Simulation summary

antipovite (Cu₅O₂(PO₄)₂), (111) face by r2SCAN+U+rVV10 => E_vac − E_VBM 7.7 eV
tetragonal Ba1 La2 O5 Zn1 [I4/mcm, No. 140], gap: HSE06, wavelength: 589, thickness: 500 by an independent-particle absorption spectrum (r2SCAN, shifted to HSE06's gap) => computed offset of the absorption edge above Eg 0.71 eV, index of refraction at 589 nm 2.07, optical anisotropy Δn (589 nm) 0.018
hexagonal N2 Sc3 Zn1 [P6₃/mmc, No. 194] by DFT-r2SCAN (remark: with most of the surface rearranged) => elongation of the equilibrium crystal shape 1.25, flatness of the minimum-surface-energy crystal shape 1, average surface energy of the equilibrium crystal shape 1.336 J m⁻², formation energy at a particle size of 5 nm -1.334 eV atom⁻¹, particle sphericity from the Wulff construction 0.90
orthorhombic Ir2 W1 Zn1 [Pmmm, No. 47] by DFT-r2SCAN => atomic volume 14 Å3/atom
LaPt2Si2 [P4/nmm], neutral Pt vacancy, Pt-rich by DFT-r2SCAN => E_f 1.9 eV
Ag2SnSe3 [Cc] by the study of doping limits (r2SCAN+rVV10, against HSE06's band edges) => depth of the n-type pinning level below the bottom of the conduction band -0.172 eV, p-type doping limit above the VBM 0.12 eV
YAl2N3 [Cmc21] by DFT-r2SCAN => magnetic moment 0.0 μ_B/atom
orthorhombic LaInO3 [Pnma], (100) surface by r2SCAN+rVV10 (remark: about 0.4 eV less on a face of like energy) => semilocal EA 2.63 eV, ionization potential (semilocal DFT) 6.16 eV
orthorhombic Ca1 Ge1 Pt1 [Pnma, No. 62], neutral V_Ca, Ca-rich by DFT-PBEsol => E_f 3.2 eV
hexagonal ordered DySe₀.₂₅S₀.₇₅ [P6₃/mmc, No. 194] by DFT-r2SCAN => formation energy from the elements -2.2 eV atom⁻¹
Mg₂Ni₃Si Laves phase, (022̄1) face, no spin by DFT-r2SCAN => surface formation energy 1.9 J m⁻²
orthorhombic Ba2 Ca1 O6 Pd3 [Fmmm, No. 69] by G0W0 from r2SCAN => lowest direct QP gap from one-shot GW starting from r2SCAN 3.14 eV, Eg,dir − Eg (G0W0 on r2SCAN) 0.04 eV
NiIn24As7Se48 [P1] by r2SCAN+rVV10 => bulk modulus B 28 GPa
Cu2SiTeSe2 [Imm2] by DFT-r2SCAN => magnetic moment 0.0 μ_B/atom
tetragonal Ag2 Se4 Si1 Sr1 [I4̄2m, No. 121] by DFT-HSE06 => magnetic moment 0.0 μ_B/atom
cubic Cs2 F6 Rb1 Y1 [Fm3̄m, No. 225] by DFT-r2SCAN => formation energy from the elements -3.6 eV atom⁻¹
monoclinic Ca1 Ge3 Se4 [Pm, No. 6] by r2SCAN+rVV10 => bulk modulus B 40 GPa
orthorhombic As2 O8 Rb2 Ti1 [Pnma, No. 62] by DFT-r2SCAN => magnetic moment 0.0 μ_B/atom
CaCu3MnRu3O12 [R-3], (3-1-21) surface by DFT-r2SCAN => surface formation energy 1.6 J m⁻²
orthorhombic Al1 O4 P1 [Pnma, No. 62] by r2SCAN+U => magnetic moment 0.0 μ_B/atom
Hf4ZrC5 [I4/m], dilute Pb solute by DFT-r2SCAN => solution enthalpy ΔH_sol of lead 6.11 eV, lead solution energy E_sol at saturation 6.11 eV, volume change per Pb solute atom 6.0 Å^3
tetragonal Cd1 Ga1 In1 Te4 [I4̄, No. 82] by DFT-r2SCAN => formation energy from the elements -0.5 eV atom⁻¹
cubic Hf3 N4 Sc1 [Pm3̄m, No. 221], (100) face by the study of adsorption in HSE06 (starting from r2SCAN's structures) (remark: on one of two sides that nearly tie) => HSE06 adsorption energy of H -0.73 eV
monoclinic Ga1 Ir1 La2 [P2₁/m, No. 11], (201̄) face by r2SCAN+rVV10 => surface formation energy 0.9 J m⁻²